Simulation summary

low-density non-crystalline InGaZnO4 (mass density 5.24 g/cm³), Ga atom (neighbours O at 1.84, 1.88 and 1.91 Å; nearest metal Zn at 2.68 Å; 1.57 Å from the defect) with the most spin in its sphere at an O vacancy (charge +1; the missing O was bonded to 1 In, 1 Ga and 1 Zn; nearest metals Ga at 1.6 Å, Zn at 2.4 Å, In at 3.3 Å, Zn at 3.3 Å and Zn at 3.4 Å) by LAK on r2SCAN geometries (remark: a learned potential made the glass; this form is never the stable one in HSE06) => net s spin on the atom (in its PAW sphere) 0.131 electrons, net p spin on the atom (in its PAW sphere) 0.109 electrons, net d spin on the atom (in its PAW sphere) 0.005 electrons